Calculated properties

Formula  Symmetry  System  Method  Cleavage energy E_cl [J/m²]
diantimony triselenide  No. 62  2D form, 2-layer slab  PBE+D3(BJ)  0.56
CdI2-type stannic selenide  -  2D form, 5-layer slab  PBE+D3(BJ)  0.38
beryllium dichloride  No. 164  2D form, layer count 1  PET-OMat-S+D3(BJ) (machine-learned potential)  0.22
Ag1 P2 Sb1 Se6  No. 5  2D form, 2-layer slab  MACE-MPA-0+D3(BJ) (machine-learned potential)  0.33
Mo1 S4 Sn1  No. 8  2D form, 2-layer slab  PBE+D3(BJ)  0.48
Ga1 In1 S2  No. 160  2D form, 2-layer slab  PET-MAD-S 1.6+D3(BJ) (machine-learned potential)  0.31
Mo1 S1 Se1  No. 6  2D form, 2-layer slab  PET-MAD-S 1.6+D3(BJ) (machine-learned potential)  0.46
titanium disulphide  No. 194  2D form, 2-layer slab  DFT-LDA  0.35
Sb2S3  R-3m  sheet, 2 layers  PBE+D3(BJ)  0.36
WSSe  R3m  sheet, 5 layers  PBE+D3(BJ)  0.68
Cd1 O4 Sn3  No. 38  2D form, layer count 1  DFT-LDA  0.55
delta-gallium monoselenide  No. 186  2D form, 3-layer slab  PET-OMAD-S+D3(BJ) (machine-learned potential)  0.47